First-principles data

Compound	Space group	Functional	Remark	Net magnetic moment [μB/atom]
tetragonal Cs2BeMn2Se4	P42/mcm, No. 132	r2SCAN+rVV10	-	0.00
trigonal lithium tetrafluoroberyllate	P-3m1, No. 164	r²SCAN	-	0.00
Rb2Mn3Te4	P42/mcm	r2SCAN+rVV10	-	0.00
cubic Rb2NaAsBr6	Fm-3m, No. 225	r2SCAN+rVV10	-	0.00
K2ReF6	Fm-3m	GGA-PBE	-	0.00
γ-Na2UF6	-	r2SCAN+U	-	0.00
Hg2SnF6	R-3	r²SCAN	-	0.00
tetragonal CuPt11O16	P-42m, No. 111	r²SCAN	the magnetic order is undecided	0.04